Computed values

## Fe2RhAu [P4/mmm], neutral Fe-on-Rh antisite, 32-atom cell, from the pure elements
r2SCAN results
remark: doubtful: the cells may differ in a second way, such as a distortion that only some of them made, so their differences needn't come from the stated change
defect formation energy: 0.56 eV

## ordered Cd0.4Zn0.6Se [R3m], neutral missing Se atom (site 4 of 5), 40-atom host supercell, chemical potentials taken from the elemental phases
MACE-MPA-0+D3(BJ) (machine-learned potential) results
defect formation energy: 2.43 eV

## Ba2ZnGa4Si3 [P-4m2], neutral Si vacancy (4-fold site), 30-atom cell, from the pure elements
vdW-DF2 results
remark: doubtful: it includes the strain energy of another functional's geometry
defect formation energy: -0.95 eV

## Cd5Zn3Se2Te6 [R3m], neutral missing Zn atom (next to 3 Se and 1 Te), 48-atom host supercell, chemical potentials taken from the elemental phases
r2SCAN results
defect formation energy: 2.65 eV

## K2Li2HfSe4 [C2/m], neutral K vacancy, 27-atom cell, from the pure elements
LDA results
remark: doubtful: it includes the strain energy of another functional's geometry
defect formation energy: 3.36 eV

## SbTeBr [C2/m], neutral missing Te atom, 36-atom host supercell, chemical potentials taken from the elemental phases
PET-MAD-S 1.6+D3(BJ) (machine-learned potential) results
defect formation energy: 1.39 eV

## Ti5Nb3C4 [Cm], neutral C vacancy (site 1 of 3), 24-atom cell, from the pure elements
SOGGA results
remark: doubtful: it includes the strain energy of another functional's geometry
defect formation energy: 2.76 eV

## Zr2RuGa8 [P4/mmm], neutral Ru-on-Zr antisite, 44-atom cell, from the pure elements
PET-MAD-S 1.6 (machine-learned potential) results
defect formation energy: 2.79 eV

## YScCTe [P6_3mc], neutral C self-interstitial, 32-atom host supercell, chemical potentials taken from the elemental phases
PET-OMat-S (machine-learned potential) results
defect formation energy: 0.38 eV

## BiSb5SeTe8 [P1], neutral missing Te atom (site 8 of 8), 30-atom host supercell, chemical potentials taken from the elemental phases
revTPSS results
remark: doubtful: it includes the strain energy of another functional's geometry
defect formation energy: 1.67 eV

## Mg15Sc [P-6m2], neutral H interstitial defect, in the scandium-rich limit, using a cell of 48 atoms
r2SCAN results
defect formation energy: -0.28 eV

## CuAsSe2 [Pnma], neutral Cu self-interstitial, 32-atom host supercell, chemical potentials taken from the elemental phases
PET-MAD-S 1.6+D3(BJ) (machine-learned potential) results
defect formation energy: 0.66 eV